Calculated properties

We ran HSE on TaMoCN (Pmn2₁) (remark: doubtful: it includes the strain energy of another functional's geometry) and found that its enthalpy of formation is -0.5 eV/atom.